{"formula": "luzonite Ga0.75Al0.25As", "case": "Sb replacing As, ordered phase of the alloy", "xc": "r2SCAN meta-GGA", "Bader charge of the Sb atom (defect charge 0) [e]": -0.79}
{"formula": "Ge4Se3S", "sg": "P-1", "case": "Sb on S's site, an ordered alloy", "xc": "r2SCAN+rVV10", "Bader charge of the Sb atom (defect charge 0) [e]": -0.14, "Bader charge of the Sb atom (defect charge -1) [e]": -0.24}